Calculated properties

Q: What does r2SCAN+rVV10 give for ordered HgSe0.75S0.25 in P-4m2?
A: The net spin moment is 0.00 μB/atom.

Q: What does HSE give for Ca3Mg5Si8O24 in P1?
A: The computed band gap is 6.77 eV.

Q: What does r²SCAN give for the (20-21) HfSe surface in P-6m2?
A: The surface energy per unit area is 1.61 J m⁻².

Q: What does HSE give for SrZnAs2O7 in P21/c?
A: The computed band gap is 5.17 eV.

Task: estimate the r²SCAN result for HfTa2GeC2 in P63/mmc.
Answer: mean atomic volume 13.5 Å³/atom

Task: estimate the r²SCAN result for ZrCu4Ag in F-43m.
Answer: mean atomic volume 13.9 Å³/atom

Q: What does r²SCAN give for Tb5Zn4Tl in R-3m?
A: The formation energy per atom is -0.40 eV atom⁻¹.

Q: What does r²SCAN give for CaMgGeO4 olivine?
A: The mean atomic volume is 12.8 Å³/atom.

Q: What does r²SCAN give for the (311) surface of Lu2MnS4 in Fd-3m?
A: The surface energy per unit area is 0.83 J m⁻².

Task: estimate the r2SCAN+U, with faces that a learned potential relaxed and DFT didn't result for tetragonal spinel CoMn2O4.
Answer: E_f (5 nm NP, from slabs relaxed by MLIP, not DFT) -1.720 eV atom⁻¹

Task: estimate the r²SCAN result for Ti3Ir3Al2 in R-3m.
Answer: ρ_calc 10.84 g/cm³, ΔE vs. competing phases 252 meV per atom, cohesive energy of the solid 6.06 eV atom⁻¹ and DOS(EF) 1.00 per eV per atom

Task: estimate the r2SCAN+rVV10 result for Sn2Se5 in P1.
Answer: mean atomic volume 26.6 Å³/atom

Q: What does r2SCAN+U give for a neutral O vacancy (V_O) in Li6Mn9O20 in P-1?
A: The change in net magnetic moment per vacancy is 2 Bohr magnetons.

Task: estimate the r²SCAN result for SrRhAl4Si2 in P4/mmm.
Answer: compression modulus 95 GPa

Q: What does the study of doping limits (r2SCAN, against HSE06's band edges) give for Mg4TiN4 in P-1?
A: The E_CBM − E_pin for n-type doping is -0.52 eV, the p-type doping limit above the VBM is 1.18 eV and the lower of the n-type and p-type doping limits is -0.52 eV.

Q: What does r2SCANh give for NaCu7Ga8O16 in C2/m?
A: The computed band gap is 2.22 eV.